First-principles data

PET-MAD-S 1.6 (machine-learned potential) run on Co3PtGe2Si2 [Pm, #6] finished: volume = 13 Å³/atom
r²SCAN run on InBr, 2D sheet finished: mean electron effective mass = 0.31 m_e
GGA-PBE run on CsLaAl2Ge2 [Pmm2] finished: lattice constant a = 4.343 Å, lattice constant b = 5.026 Å, lattice constant c = 7.674 Å, density = 4.669 g/cm³, mean distance to the nearest neighbour = 2.817 Å
rSCAN run on AlSi3 [P-6m2] finished: density of states within about 0.2 eV of the Fermi level = 0.361 states/eV per atom
LDA run on CdHgSSe [P3m1] finished: elastic constant C44 = 11.98 GPa, Poisson's ratio (Hill average) = 0.411, longitudinal speed of sound in a polycrystal = 3.576 km/s, transverse speed of sound in a polycrystal = 1.391 km/s, elastic Debye temperature = 159.3 K
PET-OMat-S (machine-learned potential) run on Fe3PdMn3 [R3, #146] finished: shear modulus (Hill average) = 58.49 GPa, Young's modulus (Hill average) = 148.8 GPa, elastic constant C11 = 218.2 GPa, elastic constant C12 = 66.73 GPa, elastic constant C13 = 40.35 GPa, elastic constant C33 = 248.5 GPa
PET-OMat-S+D3(BJ) (machine-learned potential) run on Li2GeO3 [Cmc21, #36], under biaxial strain of -0.5% in the (010) plane finished: lowest optical phonon at the zone centre (negative if imaginary) = 146.6 cm⁻¹
HSE06@PBE run on GaInS2 [P63mc, #186] finished: calculated band gap = 1.8 eV
GGA-PBEsol run on AlIr2Mg [Fm-3m, #225], in the unit cell of MgIr2Si (remark: without LO-TO splitting) finished: highest zone-center phonon frequency = 389 cm-1
GGA-PBEsol run on Pb2BaP2 [P-3m1, #164] finished: shear modulus (Hill average) = 15.34 GPa, Young's modulus (Hill average) = 39.77 GPa, elastic constant C11 = 69.90 GPa, elastic constant C12 = 24.78 GPa, elastic constant C13 = 17.10 GPa, elastic constant C33 = 44.51 GPa
LDA run on Sb2WO6 [Aea2] finished: hole mass (harmonic mean over directions) = 1.915 m_e
GGA-PBEsol run on Nb3AsP2 [Fdd2, #43] finished: energy relative to the C2 order = 4.895 meV/atom